DFT results

Task: estimate the HSE06+D3 result for HfMo2O8 (P-3m1).
Answer: calculated band gap 4.88 eV

Task: estimate the r2SCAN+rVV10 result for Al6PAs5 (P-4m2, no. 115) (at 3 GPa).
Answer: calculated band gap 1.61 eV

Q: What does rev-vdW-DF2 give for CdI2-type hafnium diselenide (-1% [0001] uniaxial strain) (remark: doubtful: two programs disagree under rev-vdW-DF2)?
A: The calculated band gap is 0.38 eV.
Experimentally, unstrained HfSe2 (P-3m1) has a band gap of 1.1 eV.

Task: estimate the rVV10 result for Sn2ZrS3Se3 (P3m1, no. 156) (-0.75% [11-20] uniaxial strain).
Answer: calculated band gap 0.45 eV

Q: What does PBEsol give for Bi2AuHgAs2 (Pm, no. 6)?
A: The calculated band gap is 0.00 eV.

Q: What does HSE06 give for B-Ta2O5 (C2/c) (-1.5% biaxial strain in the (001) plane, other dimensions held)?
A: The calculated band gap is 4.83 eV.
Measurements on unstrained Ta2O5 (phase not stated) find a band gap of 3.9 eV.

Q: What does HSE12s+SOC give for AlInLaGe2 (P3m1, no. 156) (in the SrInAlGe2 lattice)?
A: The calculated band gap is 0.00 eV.

Task: estimate the PBEsol+DMFT result for AuPd2 (Immm, no. 71).
Answer: calculated band gap 0.00 eV

Task: estimate the HSE12s result for YNiZn4 (P-6m2).
Answer: calculated band gap 0.00 eV

Q: What does optPBE-vdW give for RhNa2 (Fm-3m, no. 225)?
A: The calculated band gap is 0.00 eV.

Task: estimate the HSE06+D3 result for mercury oxide (P3_221, no. 154) (+2.4% [0001] uniaxial strain) (remark: doubtful: two programs disagree under rVV10).
Answer: calculated band gap 2.71 eV
As measured, unstrained HgO (Pnma) has a band gap of 2.21 eV (300 K).

Q: What does HSE06 give for PbCs2Cl2At2 (I4/mmm, no. 139) (at 6 GPa)?
A: The calculated band gap is 2.50 eV.

Q: What does HSE06 give for cubic barium tin oxide (Pm-3m, no. 221)?
A: The calculated band gap is 2.61 eV.
As measured, it has a band gap of 3.0 eV.

Q: What does HSEsol give for Ga4InPSb4 (R3m, no. 160)?
A: The calculated band gap is 0.00 eV.

Q: What does r²SCAN give for SnAu2MgCa (I-4m2, no. 119)?
A: The calculated band gap is 0.00 eV.

Q: What does HSE06 give for Ba3In2P4 (C2/c)?
A: The calculated band gap is 1.82 eV.

Task: estimate the GFN1-xTB (tight binding) result for Ge2SiC (P-4m2, no. 115) (+2.25% [110] uniaxial strain).
Answer: calculated band gap 0.00 eV

Task: estimate the HSEsol result for Pt3Co3Ru3VTa2 (P-1, no. 2).
Answer: calculated band gap 0.00 eV

Task: estimate the GAM result for Ta2HgO6 (Imm2, no. 44).
Answer: calculated band gap 1.60 eV

Task: estimate the HSE06 result for face-centered cubic palladium (+0.8% [111] uniaxial strain).
Answer: calculated band gap 0.00 eV
When unstrained Pd (Fm-3m) is measured, the band gap is 0 eV (a metal, no gap).

Task: estimate the HSE06 result for AgGaSTe (Cc).
Answer: calculated band gap 1.59 eV

Task: estimate the HSE06 result for Hf4AsSnN2 (P-6m2).
Answer: calculated band gap 0.00 eV

Task: estimate the HISS result for Pt6MgAl (Fm-3m).
Answer: calculated band gap 0.00 eV

Task: estimate the DD-r2SCANH result for lithium hexafluorotitanate (P-31m, no. 162).
Answer: calculated band gap 9.92 eV